{"compound": "rhombohedral ordered Ba0.5Ca0.5", "space_group": "R-3m", "system": "neutral nitrogen at an interstitial site (N_i), 32-atom supercell, Ca-rich conditions", "method": "GGA-PBEsol", "ΔEf [eV]": -1.80}